PuPdPt2 (P4/mmm) | r2SCAN meta-GGA | ηQ(Pd) 0.09 | principal component of the electric field gradient at the platinum site -18.8 ×10²¹ V/m² | ηQ(Pt) 0.34
Ba8AgAu2P (P2/m) | r2SCAN meta-GGA | ηQ(Ag) 0.25 | principal component of the electric field gradient at the gold site -7.08 ×10²¹ V/m² | ηQ(Au) 0.80 | absolute value of eQV_zz/h at the gold nucleus 93.6 MHz | max. NQR freq. (Au) 51.5 MHz
WRuPt4 (C2/m) | r2SCAN meta-GGA | ηQ(Ru) 0.51
Cs2OsBr2Cl4 (I4/mmm) | r2SCAN+rVV10 | ηQ(Cl) 0.20
NbNiPt6 (Fmmm) | r2SCAN meta-GGA | ηQ(Ni) 0.29
LaPtZn4 (Pmma) | r2SCAN meta-GGA | ηQ(La) 0.25 | principal component of the electric field gradient at the platinum site 15.5 ×10²¹ V/m² | ηQ(Pt) 0.37
Pd4AgAu (Cmmm) | r2SCAN meta-GGA | ηQ(Ag) 0.23 | principal component of the electric field gradient at the gold site -3.00 ×10²¹ V/m² | ηQ(Au) 0.63 | absolute value of eQV_zz/h at the gold nucleus 39.7 MHz | max. NQR freq. (Au) 21.1 MHz
Tl2HgIn2Cl6 (P-1) | r2SCAN+rVV10 | ηQ(Tl) 0.54 | principal component of the electric field gradient at the mercury site -5.21 ×10²¹ V/m² | ηQ(Hg) 0.71 | absolute value of eQV_zz/h at the mercury nucleus 48.7 MHz | max. NQR freq. (Hg) 26.3 MHz
La2Pt2Au (P4/mbm) | r2SCAN meta-GGA | ηQ(La) 0.85 | principal component of the electric field gradient at the platinum site 24.1 ×10²¹ V/m² | ηQ(Pt) 0.30
Sr2RuIrIn4 (Amm2) | r2SCAN meta-GGA | ηQ(Ru) 0.07 | principal component of the electric field gradient at the iridium site 10.4 ×10²¹ V/m² | ηQ(Ir) 0.62
Y3RhPt2InGe2 (Amm2) | r2SCAN meta-GGA | ηQ(Rh) 0.12 | principal component of the electric field gradient at the platinum site 43.9 ×10²¹ V/m² | ηQ(Pt) 0.15
LaYPtZn (Amm2) | r2SCAN meta-GGA | ηQ(La) 0.22
PdAu6In (Amm2) | r2SCAN meta-GGA | ηQ(Pd) 0.02
Ta3Ru2Pt (Pmma) | r2SCAN meta-GGA | ηQ(Ru) 0.66 | principal component of the electric field gradient at the platinum site 19.5 ×10²¹ V/m² | ηQ(Pt) 0.19
Fe2RuIr6 (P-1) | r2SCAN meta-GGA | ηQ(Ru) 0.90
Sc3Mg3PdAu2 (P-62m) | r2SCAN meta-GGA | ηQ(Mg) 0.14